{"compound": "antifluorite Na2Te", "system": "P = 3 GPa", "method": "DFT (PBEsol)", "remark": "without LO-TO splitting", "highest-frequency Γ mode without LO–TO splitting [cm⁻¹]": 185}
{"compound": "Hf2TiNbN4", "space_group": "I-4m2", "method": "PET-MAD-S 1.6 (machine-learned potential)", "remark": "without LO-TO splitting", "highest-frequency Γ mode without LO–TO splitting [cm⁻¹]": 546}
{"compound": "B2 MgAg", "space_group": "Pm-3m", "system": "at 10 GPa", "method": "EAM (force field)", "remark": "without LO-TO splitting", "highest-frequency Γ mode without LO–TO splitting [cm⁻¹]": 287}
{"compound": "auricupride (AuCu3)", "method": "DFT (PBEsol)", "remark": "without LO-TO splitting", "highest-frequency Γ mode without LO–TO splitting [cm⁻¹]": 227}
{"compound": "hcp Tc", "method": "PET-OMAD-S (machine-learned potential)", "remark": "without LO-TO splitting", "highest-frequency Γ mode without LO–TO splitting [cm⁻¹]": 192}
{"compound": "Sc2InAlN4", "space_group": "R-3m", "method": "PET-OMAD-S (machine-learned potential)", "remark": "without LO-TO splitting", "highest-frequency Γ mode without LO–TO splitting [cm⁻¹]": 665}
{"compound": "NbVB", "space_group": "P3m1", "method": "DFT (PBEsol)", "remark": "without LO-TO splitting", "highest-frequency Γ mode without LO–TO splitting [cm⁻¹]": 637}
{"compound": "Mg2SnSSe2", "space_group": "I4mm", "method": "PET-OMat-S (machine-learned potential)", "remark": "without LO-TO splitting", "highest-frequency Γ mode without LO–TO splitting [cm⁻¹]": 256}